DFT results

RuSi (ruthenium monosilicide) in Pm-3m, cubic, solute V atoms, Δμ$_{i}$ ≤ 0 and vacancy E$_{f}$ ≥ 0 as the only bounds on the rich limits, no limits from other compounds; optB86b-vdW on r²SCAN geometries (remark: the same calculation in r2SCAN missed its lab check; the lone guest isn't fully relaxed; a moment differs between the k-meshes; this route is in doubt); activation energy for Si-vacancy-mediated diffusion at equilibrium under Ru-rich conditions, referenced to the most stable site 3.53 eV; activation energy for Si-vacancy-mediated diffusion at equilibrium under Si-rich conditions, referenced to the most stable site 4.90 eV
RhSi in Pnma, dissolved Cd, rich limits set by the pure elements or spontaneous vacancies, ignoring other compounds; RPBE on r²SCAN geometries (remark: the same calculation in r2SCAN missed its lab check); activation energy for Si-vacancy-mediated diffusion at equilibrium under Rh-rich conditions, referenced to the most stable site 1.86 eV; activation energy for Si-vacancy-mediated diffusion at equilibrium under Si-rich conditions, referenced to the most stable site 4.87 eV
TiSi (titanium monosilicide) in Pnma, orthorhombic, solute La atoms, Δμ$_{i}$ ≤ 0 and vacancy E$_{f}$ ≥ 0 as the only bounds on the rich limits, no limits from other compounds; r2SCAN meta-GGA (remark: this method missed its lab check; this route is in doubt); activation energy for Si-vacancy-mediated diffusion at equilibrium under Ti-rich conditions, referenced to the most stable site 2.12 eV; activation energy for Si-vacancy-mediated diffusion at equilibrium under Si-rich conditions, referenced to the most stable site 6.95 eV
TiSi$_{2}$ (titanium disilicide) in Fddd, orthorhombic, solute Ca atoms, Δμ$_{i}$ ≤ 0 and vacancy E$_{f}$ ≥ 0 as the only bounds on the rich limits, no limits from other compounds; r2SCAN meta-GGA (remark: this method missed its lab check); activation energy for Si-vacancy-mediated diffusion at equilibrium under Ti-rich conditions, referenced to the most stable site 1.99 eV; activation energy for Si-vacancy-mediated diffusion at equilibrium under Si-rich conditions, referenced to the most stable site 3.64 eV
NiSi$_{2}$ (nickel disilicide) in Fm-3m, cubic, solute Sb atoms, Δμ$_{i}$ ≤ 0 and vacancy E$_{f}$ ≥ 0 as the only bounds on the rich limits, no limits from other compounds; RPBE on r²SCAN geometries (remark: the same calculation in r2SCAN missed its lab check; this route is in doubt); activation energy for Si-vacancy-mediated diffusion at equilibrium under Ni-rich conditions, referenced to the most stable site 0.80 eV; activation energy for Si-vacancy-mediated diffusion at equilibrium under Si-rich conditions, referenced to the most stable site 1.27 eV
MoSi$_{2}$ (molybdenum disilicide) in I4/mmm, tetragonal, solute Mg atoms, Δμ$_{i}$ ≤ 0 and vacancy E$_{f}$ ≥ 0 as the only bounds on the rich limits, no limits from other compounds; RPBE on r²SCAN geometries (remark: the same calculation in r2SCAN missed its lab check; may not be converged with the cell's size; this route is in doubt); activation energy for Si-vacancy-mediated diffusion at equilibrium under Mo-rich conditions, referenced to the most stable site 2.31 eV; activation energy for Si-vacancy-mediated diffusion at equilibrium under Si-rich conditions, referenced to the most stable site 3.00 eV
CoSi$_{2}$ (cobalt disilicide) in Fm-3m, cubic, solute Ca atoms, Δμ$_{i}$ ≤ 0 and vacancy E$_{f}$ ≥ 0 as the only bounds on the rich limits, no limits from other compounds; PBEsol on r²SCAN geometries (remark: the same calculation in r2SCAN missed its lab check; this route is in doubt); activation energy for Si-vacancy-mediated diffusion at equilibrium under Co-rich conditions, referenced to the most stable site 1.86 eV; activation energy for Si-vacancy-mediated diffusion at equilibrium under Si-rich conditions, referenced to the most stable site 2.73 eV
WSi2 in I4/mmm, dissolved Ge, rich limits set by the pure elements or spontaneous vacancies, ignoring other compounds; PBEsol on r²SCAN geometries (remark: the same calculation in r2SCAN missed its lab check; may not be converged with the cell's size; this route is in doubt); activation energy for Si-vacancy-mediated diffusion at equilibrium under W-rich conditions, referenced to the most stable site 2.25 eV; activation energy for Si-vacancy-mediated diffusion at equilibrium under Si-rich conditions, referenced to the most stable site 2.92 eV